Simulation summary

Q: What does B3LYP-D4/C-PCM with no outer waters give for aqueous-phase [Y(C2H6O7P2)(H2O)7]+ (capped square antiprismatic, singlet, ligand bound by 2 phosphoryl O, protonated at alcohol O and phosphoryl O ×2; ligand, in any protonation state: 1-hydroxyethane-1,1-diphosphonate)?
A: The shortest bond length from Y to the ligand's phosphoryl O is 2.302 Å, the longest Y–O_phosphoryl bond length is 2.360 Å, the shortest Y–OH2 bond length is 2.445 Å and the largest Y–O_w bond distance is 2.565 Å.